Computed values

Formula & Space group & Functional & Result \\
\hline
hexagonal Sr$_5$O$_{13}$P$_3$ & P6$_3$/m & DFT-r2SCAN & n(P 3p) per atom summed over filled states 1.0; centroid of the occupied P 3p PDOS (E$_{VBM}$ = 0) -4.47 eV; n(O 2p) per atom summed over filled states 5.1; centroid of the occupied O 2p PDOS (E$_{VBM}$ = 0) -2.06 eV \\
Ca3Y5 & P4/mmm & DFT-r2SCAN & mean atomic volume 36.9 Å³ per atom \\